Crystal & Symmetry & Case & Theory & Remark & Result & experiment \\
\hline
Sc$_{4}$SbTe$_{4}$ & C2/m & -3% uniaxial strain along [001] & LDA & - & volume 25.4 Å³/atom & - \\
BaNi$_{2}$Ti$_{2}$O$_{7}$ & I4/mmm & - & HSE06 & not the ground state & lowest optical phonon at the zone centre (negative if imaginary) -275.1 cm⁻¹ & - \\
Ta2Hf2Ru & I4/mmm & - & PBEsol & - & density 14.99 g/cm³; mean distance to the nearest neighbour 2.814 Å; lattice constant a 3.147 Å; lattice constant c 18.34 Å; mean distance from the Hf site to its 8 nearest neighbours 3.025 Å & - \\
LiNbPtHg & F$\bar{4}$3m & - & PBEsol on HSE06 bands+SOC & - & electron mobility at 300 K (mean over directions) 22.40 cm²/(V s); hole mobility at 300 K (mean over directions) 242.3 cm²/(V s) & - \\
YAuO$_{2}$ & R$\bar{3}$m & - & MACE-MPA-0 (machine-learned potential) & - & bulk modulus 118 GPa & - \\
BiSbSeTe$_{2}$ & P2/m & +0.75% uniaxial strain along [010] & PET-OMAD-S+D3(BJ) (machine-learned potential) & - & lowest optical phonon at the zone centre (negative if imaginary) 48.05 cm⁻¹ & - \\
ordered Ta$_{0.5}$Nb$_{1.5}$Ni & Amm2 & - & MACE-MPA-0 (machine-learned potential) & - & bulk modulus 195 GPa & - \\
VClBr$_{3}$ & Pmn2$_{1}$ & at 2 GPa & rVV10 & - & lowest optical phonon at the zone centre (negative if imaginary) 34.52 cm⁻¹ & - \\
NbRh$_{2}$Pd & P4/mmm & - & r2SCAN-L & - & volume 15.0 Å³/atom & - \\
K$_{4}$AuICl$_{2}$ & P2/m & - & r2SCAN & - & density 3.194 g/cm³; mean distance to the nearest neighbour 3.232 Å; lattice constant a 8.021 Å; lattice constant b 4.635 Å; lattice constant c 8.161 Å; β of the conventional cell 109.2 ° & - \\
rhombohedral LaAlO3 & R-3c & -1.6% uniaxial strain along [0001] & AM05 & - & calculated band gap 3.77 eV & unstrained LaAlO3 (perovskite, R-3c): band gap 5.6 eV \\
SrPdCu$_{4}$ & P$\bar{6}$m2 & - & HSE06 & - & energy of formation -0.24 eV/atom & - \\
Al$_{2}$BiAsTe$_{4}$ & P2/m & - & AM05 & - & volume 26.4 Å³/atom & - \\
RbSr$_{2}$Ca$_{3}$ & P4/mmm & - & r2SCAN & - & density of states within about 0.2 eV of the Fermi level 1.095 states/eV per atom & - \\
ordered Mg$_{0.5}$Hg$_{0.5}$S$_{0.25}$Te$_{0.75}$ & Pmm2 & - & PBEsol & - & volume 31.2 Å³/atom & - \\
Cr$_{6}$AlGa$_{2}$C$_{3}$ & C2/m & - & MACE-MPA-0 (machine-learned potential) & - & transverse speed of sound in a polycrystal 3.796 km/s; elastic Debye temperature 566.1 K & - \\
SrIrRhO$_{6}$ & P312 & - & MVS & - & net moment 0.23 μB/atom & - \\
TiTaSe & P4/nmm & - & r2SCAN+D3(BJ) & - & density of states within about 0.4 eV of the Fermi level 0.549 states/eV per atom & - \\
AlSiP & P3m1 & - & HSE06 & - & calculated band gap 1.68 eV & - \\
Tl$_{2}$AsBi & I$\bar{4}$2d & - & HLE17 & - & density of states within about 0.2 eV of the Fermi level 0.132 states/eV per atom & - \\
HfTeSe & C2/m & at 4 GPa & r2SCAN+D3(BJ) & without LO-TO splitting & top optical phonon 218 cm-1 & - \\
zinc-blende InN & - & +2% uniaxial strain along [110] & HSEsol & - & calculated smallest direct gap 0.318 eV & unstrained InN (zincblende, F-43m): band gap 0.61 eV (direct) \\
BeCd$_{4}$SeTe$_{4}$ & R3m & - & r2SCAN50 & - & calculated band gap 3.76 eV & - \\
Ca$_{4}$SnAs$_{7}$ & Cm & - & HSE06 & - & density of states within about 0.4 eV of the Fermi level 0.169 states/eV per atom & - \\